DFT results

When an In atom (bonded to 6 O; to 5 O without the defect; 2.70 Å from the defect) at interstitial H (charge -1; as a hydroxyl; nearest metals In at 2.5 Å, In at 2.7 Å, Zn at 2.7 Å, In at 2.7 Å and In at 2.9 Å) in reduced-density amorphous InGaZnO₄ (ρ = 5.53 g cm⁻³) is calculated with LAK on r2SCAN geometries (remark: such values missed their lab check, which had only other elements; a learned potential made the glass; metals trap two of the electrons, and in HSE06 such forms are almost never as stable as charge +1; includes a lasting rearrangement of the glass), the QCC C_Q for In-115 is -200 MHz.